With r2SCAN, we obtain for LiCu2TaSe4 in P-42m an optical dielectric constant calculated with r2SCAN of 5.16. Calculations on LaPd3Pt2 in P6/mmm with r2SCAN yield a shear modulus of 56 GPa and a Young's modulus of 151 GPa. With r2SCAN, we obtain for the (1-10) surface plane of Gd3AuO6 in P-1 a surface energy σ of 0.86 J/m2. With r2SCAN, we obtain for MgFe7Co24 in Pm-3m a bulk modulus B0 of 189 GPa.